crystal & symmetry & case & method & remark & result \\
\hline
alpha-tin & - & (001)-oriented surface, d$_{slab}$ = 9.8 Å, hydrogen termination & GGA-PBEsol & - & ionization energy 4.78 eV \\
ordered PtGe$_{0.5}$Si$_{0.5}$ & P2$_{1}$/m, no. 11 & (010)-oriented surface, film 7.4 angstroms in thickness & GGA-PBEsol & - & electronic density of states near the Fermi level (within about 0.2 eV) 0.410 states/eV per atom \\
PdNi$_{2}$ & P$\bar{3}$m1, no. 164 & - & GGA-PBEsol & doubtful & electronic density of states near the Fermi level (within about 0.4 eV) 1.499 states/eV per atom \\
full-Heusler CrCo$_{2}$Si & - & Nb-for-Cr substitution (NbCr), sublattice concentration 1/8 & r²SCAN & - & unit cell dimension a 5.627 Å; average distance from the impurity site to the 8 nearest atoms 2.461 Å; change in cell volume per atom 2.071 % \\
ordered Cd$_{0.5}$Zn$_{0.5}$S & R3m, no. 160 & (11$\bar{2}$0)-oriented surface, film 7.9 angstroms in thickness & GLLB-SC & - & theoretical minimum direct energy gap 3.640 eV \\
Hf$_{2}$Ta$_{3}$ & C2/m, no. 12 & (100)-oriented surface, film 6.9 angstroms in thickness & GGA-PBEsol & - & electronic density of states near the Fermi level (within about 0.2 eV) 1.287 states/eV per atom \\
In$_{2}$SbBi & P2$_{1}$/m, no. 11 & (010)-oriented surface, film 4.8 angstroms in thickness & GGA-PBEsol & - & mean nearest-neighbor separation 3.103 Å; separation of the film's two opposite outermost atomic planes 2.881 Å; minimum interatomic distance 3.006 Å \\
SnGe & F-43m & (110) surface, 6.6 Å film, hydrogen-capped & optB88-vdW & - & electron affinity 4.02 eV \\
ordered ZnSe$_{0.5}$Te$_{0.5}$ & P3m1, no. 156 & (11$\bar{2}$0)-oriented surface, film 4.1 angstroms in thickness & HSE06@PBE & - & electron affinity 2.76 eV \\
Ga$_{2}$AlAs$_{3}$ & Cm, no. 8 & - & mBJ & - & theoretical largest E$_{g}$ near the Fermi energy 1.869 eV; theoretical HOMO-LUMO energy gap ΔE$_{HL}$ 1.869 eV \\
Li$_{2}$PdGa & F$\bar{4}$3m, no. 216 & (110)-oriented surface, film 8.5 angstroms in thickness & PET-MAD-S 1.6 (machine-learned potential) & - & surface formation energy 0.96 J m⁻² \\
HfMoO$_{5}$ & Pm, no. 6 & - & PET-MAD-S 1.6 (machine-learned potential) & - & mean atomic volume 13.5 Å³ per atom \\